Simulation summary

Crystal  Symmetry  Case  Theory  Remark  Result
As1 P1 Zn1  C2, monoclinic  -  PBEsol  -  mean atomic volume 19.8 Å3/atom
CrGaF6  P-3  -  PBEsol+DMFT  -  largest long-lived d-shell local moment in the paramagnetic state 2.944 μB; max. instantaneous d moment 3.024 μB
L10 CoPt  P4/mmm  -2.25% biaxial strain in the (001) plane, other dimensions held  PET-OMat-S (machine-learned potential)  -  elastic strain energy 13.45 meV atom⁻¹; average in-plane stress (tensile positive) -6.288 GPa
Br6 Ge2 Pb1  C2/m, monoclinic  -  rSCAN  -  energy at which optical absorption first reaches 10 per micrometre 3.440 eV; reflectance (589 nm) 19.61 %; RI at 589 nm 2.590; extinction coefficient at 589 nm 0.000; RI at 193 nm 1.216; extinction coefficient at 193 nm 2.353
Ag7 Au1 Cd2 Sb1  Cm, monoclinic  -  rMS-RPBEl  doubtful: it includes the strain energy of another functional's geometry  E_form -0.05 eV atom⁻¹
Cd2 Hg2 S1 Te3  P3m1, trigonal  (0001) plane strained biaxially by +1%, remaining dimensions unchanged  HSE06  -  calculated direct band gap 0.254 eV; elastic strain energy 1.925 meV atom⁻¹; average in-plane stress (tensile positive) 0.917 GPa
monoclinic BaBiO3  C2/m, monoclinic  -1.5% isotropic strain within the (001) plane  r2SCAN  -  elastic strain energy 4.500 meV atom⁻¹; average in-plane stress (tensile positive) -2.732 GPa
Fe1 Pd4 Pt4  C2/m, monoclinic  at the lattice parameters of FePd4Ni4  HSE06  -  calculated energy band gap 0.00 eV